Computed values

Calculations on Au2Rb2SSe (No. 38) with r2SCAN50 (remark: doubtful: it includes the strain energy of another functional's geometry) yield an energy of mixing from RbAuS and RbAuSe in the Cmcm structure of 2.181 meV/atom.